Q: What does r2SCAN meta-GGA give for Pd3ZnSb8 [R-3]?
A: The theoretical band gap with spin-orbit coupling is 0.00 eV.

Q: What does r2SCAN meta-GGA give for TaNi4Ga3 [R-3m]?
A: The theoretical band gap with spin-orbit coupling is 0.00 eV.

Q: What does r2SCAN meta-GGA give for La2ZrTiIr2 [Ibam]?
A: The theoretical band gap with spin-orbit coupling is 0.00 eV.

Task: estimate the r2SCAN meta-GGA result for Y3NpS4 [R-3m].
Answer: theoretical band gap with spin-orbit coupling 0.00 eV

Q: What does r2SCAN meta-GGA give for YMg2Au4Ga [R-3m]?
A: The theoretical band gap with spin-orbit coupling is 0.00 eV.

Task: estimate the HSE06 hybrid DFT result for ZnInSnS4 [Imma].
Answer: theoretical band gap with spin-orbit coupling 0.00 eV

Task: estimate the r2SCAN meta-GGA result for La7Sn3C2 [Cmmm].
Answer: theoretical band gap with spin-orbit coupling 0.00 eV

Task: estimate the r2SCAN+rVV10 result for CaLaBiO [P4/nmm].
Answer: theoretical band gap with spin-orbit coupling 0.00 eV

Task: estimate the r2SCAN meta-GGA result for Sr2Pd3Sb2As [Immm].
Answer: theoretical band gap with spin-orbit coupling 0.00 eV

Task: estimate the r2SCAN+rVV10 result for Eu3US6 [R-3].
Answer: theoretical band gap with spin-orbit coupling 0.00 eV

Task: estimate the r2SCAN meta-GGA result for SrPtAs2 [P2/m].
Answer: theoretical band gap with spin-orbit coupling 0.00 eV

Task: estimate the HSE06 hybrid DFT result for ordered In0.5Al0.5Se [C2/m].
Answer: theoretical band gap with spin-orbit coupling 0.00 eV

Q: What does r2SCAN meta-GGA give for Gd2OsIrP2O2 [P-4m2]?
A: The theoretical band gap with spin-orbit coupling is 0.00 eV.

Task: estimate the HSE06 hybrid DFT result for ordered In1.5Ga0.5Bi [Pmc21].
Answer: theoretical band gap with spin-orbit coupling 0.00 eV

Q: What does r2SCAN meta-GGA give for Y7Zn2Te2 [Imm2]?
A: The theoretical band gap with spin-orbit coupling is 0.00 eV.

Q: What does r2SCAN meta-GGA give for Hf2NbCo [P4/mmm]?
A: The theoretical band gap with spin-orbit coupling is 0.00 eV.